HSE06 run on Sc3Zr (space group P4/mmm, tetragonal), (110) slab, d_slab = 4.5 Å finished: theoretical bandgap energy = 0.00 eV
HSE06 run on CdZn4SeTe4 (space group R3m, rhombohedral), (11-20) slab, d_slab = 8.6 Å finished: theoretical bandgap energy = 2.49 eV
vdW-DF3-opt1 run on BaPt3 (space group R-3m) finished: theoretical bandgap energy = 0.00 eV
HSEsol run on Cd4ZnSTe2Se2 (space group C2) finished: theoretical bandgap energy = 1.28 eV
HSE06 run on KAuSe (space group Cmcm), (010) surface, 16.3 Å film finished: theoretical bandgap energy = 2.79 eV
HSE06 run on Zr2Ti3Si4 (space group P2_1/c, monoclinic), (010) slab, d_slab = 13.5 Å finished: theoretical bandgap energy = 0.00 eV
PBEsol run on ZrTiV4Ge4 (space group P4/m, tetragonal) finished: theoretical bandgap energy = 0.00 eV
PBEsol run on MnCo (space group P-3m1, trigonal) finished: theoretical bandgap energy = 0.00 eV
HSE06 run on TaAs2 (space group I4/mmm, tetragonal), (001) slab, d_slab = 8.5 Å finished: theoretical bandgap energy = 0.00 eV
r2SCAN+SOC run on Pt6Cu5Sb (space group Immm, orthorhombic), (001) slab, d_slab = 17.8 Å finished: theoretical bandgap energy = 0.00 eV
HSE06 run on BaSrSi (space group Pnma, orthorhombic), (100) slab, d_slab = 16.8 Å finished: theoretical bandgap energy = 0.46 eV
vdW-DF-C09 run on Ba2Ru2AsPF2 (space group Imma, orthorhombic) finished: theoretical bandgap energy = 0.00 eV
PBEsol run on Pt5Pd4 (space group Immm, orthorhombic), (001) slab, d_slab = 5.8 Å finished: theoretical bandgap energy = 0.00 eV
r2SCAN run on BeZnS2, (010)-oriented slab, thickness ≈ 7 Å, indexed as {110} in the underlying cubic cell, Se substituted for the outermost S finished: theoretical bandgap energy = 3.21 eV
HISS run on SnGe4SSe4 (space group R3m, rhombohedral), (11-20) slab, d_slab = 3.9 Å finished: theoretical bandgap energy = 1.75 eV
LDA run on ScZr2Ni2 (space group P4/mbm), (100) surface, 3.6 Å film finished: theoretical bandgap energy = 0.00 eV